Computed values

We ran PET-MAD-S 1.6 (machine-learned potential) on Hf5CuSn3 (P63/mcm) (+1.2% uniaxial strain along [0001]) and found that its V/N is 20 Å^3/atom.
We ran DFT (PBEsol) on a sheet of Mo2TiS3Se3 (remark: doubtful) and found that its WF is 4.9 eV.